When SiSe2 (Ibam) is measured, the density is 3.65 g/cm³. When SiSe2 (phase not stated) is measured, the cohesive energy is 3.61 eV per atom (heats of formation). Calculations on SiSe₂ (space group P2₁/c) with r2SCAN+rVV10 yield a volumetric mass density of 3.87 g/cm^3, an energy relative to competing phases of -502 meV per atom and a cohesive energy per atom of 3.90 eV per atom.